Calculated properties

the aqueous conversion of [Ga(C5H8NO2)(H2O)4]²⁺ (octahedral, singlet, ligand bound by 1 amine N and 1 carboxyl O) to [Ga(C5H9NO2)(OH)(H2O)4]²⁺ (octahedral, singlet, ligand bound by 1 carboxyl O, protonated at amine N), balanced by liquid water; ligand, in any protonation state: L-prolinate; PBE0-D3(BJ)/SMD//B3LYP-D4 with no outer waters (remark: not checked against measurements); standard ΔG at 25 °C 2.5 kJ mol⁻¹
the aqueous conversion of [Cd(C3H2O4)(OH)(H2O)3]⁻ (distorted trigonal bipyramidal, singlet, ligand bound by 1 carboxyl O) to [Cd(C3H2O4)(OH)(H2O)]⁻ (tetrahedral, singlet, ligand bound by 2 carboxyl O), balanced by liquid water; ligand, in any protonation state: malonate; LC-ωPBE-D3(BJ)/SMD//B3LYP-D4 with no outer waters (remark: not checked against measurements); standard ΔG at 25 °C -25.2 kJ mol⁻¹
aqueous conversion of [Zr(C4H4O6)(OH)(H2O)4]⁺ (distorted pentagonal bipyramidal, singlet, ligand bound by 1 alcohol O and 1 carboxyl O, protonated at alcohol O and carboxyl O) to [Zr(C4H4O6)(OH)(H2O)3]⁺ (capped trigonal prismatic, singlet, ligand bound by 1 alcohol OH and 2 carboxyl O, protonated at alcohol O and coordinated alcohol O), balanced by liquid water; ligand, in any protonation state: L-tartrate; PBE0-D3(BJ)/SMD//B3LYP-D4 with no outer waters (remark: not checked against measurements); standard ΔG at 25 °C 8.7 kJ mol⁻¹
aqueous conversion of [Pt(CH2N5)(OH)(H2O)2] (square planar, singlet, ligand bound by 1 ring N) to [Pt(CH3N5)(OH)2(H2O)] (square planar, singlet, ligand bound by 1 ring N, protonated at ring N), balanced by liquid water; ligand, in any protonation state: 5-aminotetrazolate; ωB97M-V/SMD//B3LYP-D4 with 12 explicit outer waters and a learned potential's vibrations (remark: not checked against measurements; unsure by about 10 kJ/mol); standard ΔG at 25 °C 8.0 kJ mol⁻¹
aqueous conversion of [Y(C4H5O6)(H2O)6]²⁺ (dodecahedral, singlet, ligand bound by 1 alcohol OH and 1 carboxyl O, protonated at alcohol O, carboxyl O and coordinated alcohol O) to [Y(C4H5O6)(H2O)7]²⁺ (dodecahedral, singlet, ligand bound by 1 carboxyl O, protonated at alcohol O ×2 and carboxyl O), balanced by liquid water; ligand, in any protonation state: L-tartrate; PBE0-D3(BJ)/SMD//B3LYP-D4 with no outer waters (remark: not checked against measurements); standard ΔG at 25 °C 25.9 kJ mol⁻¹
aqueous conversion of [La(C5H7O2)(OH)(H2O)4]⁺ (distorted pentagonal bipyramidal, singlet, ligand bound by 2 carbonyl O) to [La(C5H7O2)(OH)(H2O)3]⁺ (trigonal prismatic, singlet, ligand bound by 2 carbonyl O), balanced by liquid water; ligand, in any protonation state: acetylacetonate; PBE0-D3(BJ)/SMD//B3LYP-D4 with no outer waters (remark: not checked against measurements); standard ΔG at 25 °C -1.4 kJ mol⁻¹
the aqueous conversion of [MoO(NO3)(OH)2(H2O)2] (octahedral, doublet, ligand bound by 1 O) to [MoO(NO3)(OH)2(H2O)] (octahedral, doublet, ligand bound by 2 O), balanced by liquid water; ligand, in any protonation state: nitrate; ωB97M-V/SMD//B3LYP-D4 with 12 explicit outer waters and a learned potential's vibrations (remark: not checked against measurements; unsure by about 10 kJ/mol); standard ΔG at 25 °C 18.0 kJ mol⁻¹
aqueous conversion of [Cd(C2H7O7P2)(H2O)4]⁺ (octahedral, singlet, ligand bound by 1 alcohol OH and 1 phosphoryl O, protonated at coordinated alcohol O and phosphoryl O ×3) to [Cd(C2H7O7P2)(H2O)5]⁺ (octahedral, singlet, ligand bound by 1 phosphoryl O, protonated at alcohol O and phosphoryl O ×3), balanced by liquid water; ligand, in any protonation state: 1-hydroxyethane-1,1-diphosphonate; ωB97M-V/SMD//B3LYP-D4 with 12 explicit outer waters and a learned potential's vibrations (remark: not checked against measurements; unsure by about 10 kJ/mol); standard ΔG at 25 °C 4.0 kJ mol⁻¹
the aqueous conversion of [Cd(C3H3O4)(H2O)5]⁺ (octahedral, singlet, ligand bound by 1 carboxyl O, protonated at carboxyl O) to [Cd(C3H3O4)(H2O)6]⁺ (pentagonal bipyramidal, singlet, ligand bound by 1 carboxyl O, protonated at carboxyl O), balanced by liquid water; ligand, in any protonation state: malonate; ωB97M-V/SMD//B3LYP-D4 with 12 explicit outer waters and a learned potential's vibrations (remark: not checked against measurements; unsure by about 10 kJ/mol); standard ΔG at 25 °C 5.0 kJ mol⁻¹
aqueous conversion of [Sc(NO3)(OH)(H2O)4]⁺ (distorted pentagonal bipyramidal, singlet, ligand bound by 2 O) to [Sc(NO3)(OH)(H2O)3]⁺ (octahedral, singlet, ligand bound by 2 O), balanced by liquid water; ligand, in any protonation state: nitrate; PBE0-D3(BJ)/SMD//B3LYP-D4 with no outer waters (remark: not checked against measurements); standard ΔG at 25 °C 15.5 kJ mol⁻¹
aqueous conversion of [Ca(C2H4NO2)(OH)(H2O)5] (capped trigonal prismatic, singlet, ligand bound by 1 carboxyl O) to [Ca(C2H4NO2)(OH)(H2O)4] (capped trigonal prismatic, singlet, ligand bound by 1 amine N and 1 carboxyl O), balanced by liquid water; ligand, in any protonation state: glycinate; r2SCAN-D4/SMD//B3LYP-D4 with no outer waters (remark: not checked against measurements); standard ΔG at 25 °C 1.4 kJ mol⁻¹
the aqueous conversion of [Hg(C2H4NO2)(OH)(H2O)] (distorted seesaw, singlet, ligand bound by 1 amine N and 1 carboxyl O) to [Hg(C2H4NO2)(OH)] (T-shaped, singlet, ligand bound by 1 amine N and 1 carboxyl O), balanced by liquid water; ligand, in any protonation state: glycinate; r2SCAN-D4/SMD//B3LYP-D4 with no outer waters (remark: not checked against measurements); standard ΔG at 25 °C -2.0 kJ mol⁻¹
aqueous conversion of [Mg(NO3)(OH)(H2O)4] (octahedral, singlet, ligand bound by 1 O) to [Mg(NO3)(OH)(H2O)3] (trigonal bipyramidal, singlet, ligand bound by 1 O), balanced by liquid water; ligand, in any protonation state: nitrate; r2SCAN-D4/SMD//B3LYP-D4 with no outer waters (remark: not checked against measurements); standard ΔG at 25 °C 12.2 kJ mol⁻¹
aqueous conversion of [CeF4(H2O)3]⁻ (distorted capped trigonal prismatic, doublet) to [CeF4(H2O)]⁻ (trigonal bipyramidal, doublet), equation balanced using liquid H2O; r2SCAN-D4/SMD//B3LYP-D4 with no outer waters (remark: not checked against measurements; Ce's f orbital was held fixed, which can move it by several kJ/mol); standard ΔG at 25 °C -9.8 kJ mol⁻¹
aqueous conversion of [Ce(C6H5O7)(OH)(H2O)4] (square antiprismatic, singlet, ligand bound by 1 alcohol O and 2 carboxyl O, protonated at carboxyl O) to [Ce(C6H5O7)(OH)(H2O)3] (capped octahedral, singlet, ligand bound by 1 alcohol O and 2 carboxyl O, protonated at carboxyl O), balanced by liquid water; ligand, in any protonation state: citrate; LC-ωPBE-D3(BJ)/SMD//B3LYP-D4 with no outer waters (remark: not checked against measurements); standard ΔG at 25 °C -4.5 kJ mol⁻¹
aqueous conversion of [WO(C2H4NO2)(OH)2(H2O)] (distorted octahedral, doublet, ligand bound by 1 amine N and 1 carboxyl O) to [WO(C2H5NO2)(OH)3] (trigonal bipyramidal, doublet, ligand bound by 1 carboxyl O, protonated at amine N), balanced by liquid water; ligand, in any protonation state: glycinate; PBE0-D3(BJ)/SMD//B3LYP-D4 with no outer waters (remark: not checked against measurements); standard ΔG at 25 °C 0.0 kJ mol⁻¹
aqueous conversion of [Y(C2H5O7P2)(H2O)6] (square antiprismatic, singlet, ligand bound by 2 phosphoryl O, protonated at alcohol O and phosphoryl O) to [Y(C2H5O7P2)(H2O)5] (dodecahedral, singlet, ligand bound by 3 phosphoryl O, protonated at alcohol O and phosphoryl O), balanced by liquid water; ligand, in any protonation state: 1-hydroxyethane-1,1-diphosphonate; PBE0-D3(BJ)/SMD//B3LYP-D4 with no outer waters (remark: not checked against measurements); standard ΔG at 25 °C -2.9 kJ mol⁻¹
aqueous conversion of [TiO(C9H7NO)(H2O)4]²⁺ (octahedral, singlet, ligand bound by 1 phenolic O, protonated at ring N) to [Ti(C9H7NO)(OH)2(H2O)3]²⁺ (octahedral, singlet, ligand bound by 1 phenolic O, protonated at ring N), balanced by liquid water; ligand, in any protonation state: 8-hydroxyquinolinate; ωB97M-V/SMD//B3LYP-D4 with 12 explicit outer waters and a learned potential's vibrations (remark: not checked against measurements; unsure by about 10 kJ/mol); standard ΔG at 25 °C 8.0 kJ mol⁻¹
aqueous conversion of [TiCl2(OH)2(H2O)2]⁻ (distorted octahedral, doublet) to [TiCl2(OH)2(H2O)]⁻ (trigonal bipyramidal, doublet), equation balanced using liquid H2O; ωB97M-V/SMD//B3LYP-D4 with no outer waters (remark: not checked against measurements); standard ΔG at 25 °C 0.1 kJ mol⁻¹
the aqueous conversion of [CoBr(H2O)5]²⁺ (octahedral, singlet) to [CoBr(H2O)5]²⁺ (octahedral, quintet); ωB97M-V/SMD//B3LYP-D4 with no outer waters (remark: not checked against measurements; a species may have a lower form); standard ΔG at 25 °C 31.5 kJ mol⁻¹
aqueous conversion of [As(C2O4)2(OH)2]⁻ (octahedral, singlet, ligand bound by 4 carboxyl O) to [As(C2HO4)(C2O4)(OH)3]⁻ (octahedral, singlet, ligand bound by 3 carboxyl O, protonated at carboxyl O), balanced by liquid water; ligand, in any protonation state: oxalate; PBE0-D3(BJ)/SMD//B3LYP-D4 with no outer waters (remark: not checked against measurements); standard ΔG at 25 °C 31.6 kJ mol⁻¹
the aqueous conversion of [Sc(NH2O)(H2O)5]²⁺ (distorted pentagonal bipyramidal, singlet, ligand bound by 1 O on N and 1 amine N) to [Sc(NH2O)(H2O)6]²⁺ (dodecahedral, singlet, ligand bound by 1 O on N and 1 amine N), balanced by liquid water; ligand, in any protonation state: hydroxylamine; LC-ωPBE-D3(BJ)/SMD//B3LYP-D4 with no outer waters (remark: not checked against measurements); standard ΔG at 25 °C 18.1 kJ mol⁻¹
aqueous conversion of [SbBr(OH)2(H2O)] (seesaw, singlet) to [SbBr(OH)2] (trigonal pyramidal, singlet), equation balanced using liquid H2O; PBE0-D3(BJ)/SMD//B3LYP-D4 with no outer waters (remark: not checked against measurements); standard ΔG at 25 °C -7.3 kJ mol⁻¹
the aqueous conversion of [La(H2PO4)2(H2O)7]⁺ (tricapped trigonal prismatic, singlet, ligand bound by 2 phosphoryl O, protonated at phosphoryl O ×4) to [La(H2PO4)2(H2O)5]⁺ (dodecahedral, singlet, ligand bound by 3 phosphoryl O, protonated at phosphoryl O ×4), balanced by liquid water; ligand, in any protonation state: phosphate; LC-ωPBE-D3(BJ)/SMD//B3LYP-D4 with no outer waters (remark: not checked against measurements); standard ΔG at 25 °C -16.0 kJ mol⁻¹
aqueous conversion of [Ce(C2H3O3)(H2O)7]²⁺ (dodecahedral, doublet, ligand bound by 1 carboxyl O, protonated at alcohol O) to [Ce(C2H3O3)(H2O)6]²⁺ (dodecahedral, doublet, ligand bound by 1 alcohol OH and 1 carboxyl O, protonated at coordinated alcohol O), balanced by liquid water; ligand, in any protonation state: glycolate; ωB97M-V/SMD//B3LYP-D4 with no outer waters (remark: not checked against measurements); standard ΔG at 25 °C -6.0 kJ mol⁻¹
the aqueous conversion of [Hg(CH2N5)2(H2O)2] (distorted seesaw, singlet, ligand bound by 2 ring N) to [Hg(CH2N5)2(H2O)] (T-shaped, singlet, ligand bound by 2 ring N), balanced by liquid water; ligand, in any protonation state: 5-aminotetrazolate; r2SCAN-D4/SMD//B3LYP-D4 with no outer waters (remark: not checked against measurements); standard ΔG at 25 °C 0.0 kJ mol⁻¹